Simulation summary

Calculations on tricarbonyl(trimethylenemethane)ruthenium adsorbed on a full inhibitor layer of 1-hexyne (bound by BuCCH → C6H9* + ½ H2; 5.6 per nm²) on bare TiN(100) (1.78 nm² cell) with optB88-vdW//r2SCAN+rVV10 (remark: not checked against measurements; its electronic state is in doubt) yield a molecular adsorption energy (negative if bound) of -0.52 eV. With r2SCAN+rVV10, we obtain for RuO4 adsorbed on a full inhibitor layer of butanoic acid (bound by nPrCOOH + OH* → C4H7O2* + H2O; 3.4 per nm²), less one molecule per cell, on amorphous SiO₂ with 4.1 OH/nm² (in-plane cell area 1.45 nm²) (remark: not checked against measurements; one patch of a glass that a learned potential made; the slab has a lower form) a molecular adsorption energy (negative if bound) of -0.58 eV. With r2SCAN+rVV10, we obtain for Mo(CO)6 adsorbed on a full inhibitor layer of aniline (bound by aniline → C6H6N* + ½ H2; 2.0 per nm²) on clean (110) facet of W (in-plane cell area 1.48 nm²) (remark: not checked against measurements) a molecular adsorption energy (negative if bound) of -0.62 eV. With HSE06-D3(BJ)//r2SCAN+rVV10, we obtain for Mo(CO)6 adsorbed on a full inhibitor layer of butanoic acid (bound by nPrCOOH + NH2* → C4H7O2* + NH3; 4.3 per nm²), less one molecule per cell, on amorphous Si₃N₄ with 4.3 NH₂ and 4.3 NH per 100 Å² of surface (in-plane cell area 1.16 nm²) (remark: not checked against measurements; one patch of a glass that a learned potential made; the slab has a lower form) a molecular adsorption energy (negative if bound) of -0.66 eV. Calculations on bis(ethylcyclopentadienyl)ruthenium adsorbed on a full inhibitor layer of ethanol (bound by EtOH + OH* → C2H5O* + H2O; 4.5 per nm²), less one molecule per cell, on hydroxylated monoclinic ZrO₂(1̄11) facet bearing 4.5 bridging OH groups per square nanometer (in-plane cell area 1.33 nm²) with HSE06-D3(BJ)//r2SCAN+rVV10 (remark: not checked against measurements) yield a molecular adsorption energy (negative if bound) of -1.01 eV. With rev-vdW-DF2//r2SCAN+rVV10, we obtain for Mo(C6H6)2 adsorbed on a full inhibitor layer of bis(dimethylamino)dimethylsilane (bound by SiMe2(NMe2)2 → SiC6H17N2* + ½ H2; 2.0 per nm²), less one molecule per cell, on clean (110) facet of Mo (in-plane cell area 1.54 nm²) (remark: not checked against measurements; a structure isn't fully relaxed; its electronic state is in doubt; the inhibitors move aside, over an unknown barrier) a molecular adsorption energy (negative if bound) of -2.35 eV. With r2SCAN+rVV10, we obtain for H2 adsorbed on a full inhibitor layer of (dimethylamino)trimethylsilane (bound by SiMe3(NMe2) + H* → SiC3H9* + C2H7N; 2.7 per nm²) on amorphous MoO3 with 4.1 OH per nm² (a model of molybdenum's native oxide) (1.46 nm² cell) (remark: this method missed its lab check on layers' densities and losses; one patch of a glass that a learned potential made) a molecular adsorption energy (negative if bound) of -0.01 eV. With rev-vdW-DF2//r2SCAN+rVV10, we obtain for dicarbonyl(cyclopentadienyl)cobalt adsorbed on clean (0001) facet of Ru (in-plane cell area 1.01 nm²) (remark: this method missed its lab check on desorption) a molecular adsorption energy (negative if bound) of -3.34 eV. With rev-vdW-DF2//r2SCAN+rVV10, we obtain for Hf(NO3)4 adsorbed on a full inhibitor layer of acetylacetone (enol) (bound by Hacac → C5H7O2* + ½ H2; 2.7 per nm²) on bare Cu(111) (1.48 nm² cell) (remark: not checked against measurements; the inhibitors move aside, over an unknown barrier) a molecular adsorption energy (negative if bound) of -1.17 eV. With r2SCAN+rVV10, we obtain for tetrakis(tert-butoxo)hafnium adsorbed on a full inhibitor layer of acetic acid (bound by AcOH + OH* → C2H3O2* + H2O; 6.7 per nm²), less one molecule per cell, on amorphous HfO2 with 6.7 OH per nm² (1.19 nm² cell) (remark: not checked against measurements; crowded by its periodic images; includes a rearrangement of the surface; one patch of a glass that a learned potential made) a molecular adsorption energy (negative if bound) of -1.21 eV. Calculations on N,N-dimethylaniline adsorbed on amorphous Al2O3 with 7.2 OH per nm² (1.11 nm² cell) with HSE06-D3(BJ)//r2SCAN+rVV10 (remark: not checked against measurements; one patch of a glass that a learned potential made; the slab has a lower form) yield a molecular adsorption energy (negative if bound) of -1.43 eV. With RPBE//r2SCAN+rVV10, we obtain for tricarbonyl(2,3-dimethylbutadiene)ruthenium adsorbed on clean (111) facet of Pt (in-plane cell area 1.07 nm²) (remark: not checked against measurements; its electronic state is in doubt; the adsorbed molecule has a nearly broken bond) a molecular adsorption energy (negative if bound) of -0.09 eV. With optB88-vdW//r2SCAN+rVV10, we obtain for MoO2Cl2 adsorbed on a full inhibitor layer of ethanol (bound by EtOH + OH* → C2H5O* + H2O; 3.4 per nm²), less one molecule per cell, on amorphous WO3 with 4.1 OH per nm² (a model of tungsten's native oxide) (1.46 nm² cell) (remark: not checked against measurements; one patch of a glass that a learned potential made) a molecular adsorption energy (negative if bound) of -0.77 eV.